First-principles data

compound & symmetry & case & functional & remark & result \\
\hline
Ir4Ni & I4/m & (100) surface, 14.9 Å film & vdW-DF3-opt2 & - & WF 5.30 eV \\
Ga$_{4}$SiO$_{8}$(001) surface & #12 & 7.5 Å film & GGA-PBEsol & - & ionization energy 6.72 eV \\
Zr$_{2}$Ti$_{3}$C$_{5}$ & #71 & Sc$_{\mathrm{Ti}}$ defect (site 2 of 2), 1 in 15 & GGA-PBEsol & - & N(E) within ~0.4 eV of E$_{F}$ 0.171 states/eV per atom \\
Fr$_{2}$ScInBr$_{6}$ & #225 & Pb$_{\mathrm{In}}$ defect, 1 in 4 & TM & doubtful: it includes the strain energy of another functional's geometry & substitution energy 1.04 eV \\
fluorite-type PtSn$_{2}$ & - & W$_{\mathrm{Sn}}$ defect, 1 in 16 & r²SCAN & - & N(E) within ~0.4 eV of E$_{F}$ 0.410 states/eV per atom \\
Ag$_{4}$CdGe$_{2}$S$_{7}$ & #9 & Ga$_{\mathrm{Ge}}$ defect (site 1 of 2), 1 in 4 & MACE-MPA-0 (machine-learned potential) & - & substitution energy -0.54 eV \\
Cu$_{2}$In$_{2}$Sb & #12 & Ni$_{\mathrm{Cu}}$ defect, 1 in 12 & GGA-PBEsol & - & substitution energy -0.39 eV \\
Sr2Ca2Bi2S & I4/mmm & (100) surface, 5.2 Å film & HSE12 & - & theoretical minimum direct band gap 1.684 eV \\
Fe5Co4Ge & C2/m & (100) surface, 11.5 Å film & r²SCAN & - & mean nearest-neighbor separation 2.412 Å; geometric slab thickness excluding atomic radii 10.33 Å; shortest interatomic distance 2.374 Å \\
TaMoS$_{3}$Te & #6 & Va$_{\mathrm{Ta}}$[0] defect (4-fold site), 24-atom cell, from the pure elements & HSE06+D3(BJ) & doubtful: it includes the strain energy of another functional's geometry & formation enthalpy 4.27 eV \\
Mn4Co8Zn3In & Pm-3m & - & DFT-LDA & - & magnetic moment 0.86 Bohr magnetons per atom \\
Cr8N & P42/mnm & - & r²SCAN & - & formation energy 0.15 eV atom⁻¹ \\
GaSnBi(110) surface & #107 & 12.2 Å film & r²SCAN & doubtful & N(E) within ~0.2 eV of E$_{F}$ 0.405 states/eV per atom \\
ZrTi2H4 & Fd-3m & Sn substituting for Ti, 1 in 16 & DFT-LDA & doubtful: it includes the strain energy of another functional's geometry & substitution energy -0.88 eV \\
MgScCu$_{2}$ & - & slab model of the (10$\bar{1}$0) surface, about 11 Å thick (on the ordered crystal's own axes), with Au for the outermost Cu & HSE & - & WF 3.92 eV \\
Pd2B & Pnnm & (010) surface, 10.2 Å film & r2SCAN+SOC & - & N(E) within ~0.2 eV of E$_{F}$ 0.274 states/eV per atom \\